PBEsol gives the cesium magnesium beryllium fluoride CsMgBeF5 (P1, No. 1) a formation energy from the elements of -3.21 eV/atom.
r²SCAN predicts that Ti4Ni4In2BiSb (I-4, No. 82) (remark: without LO-TO splitting) has a highest optical phonon frequency at Γ of 261 1/cm.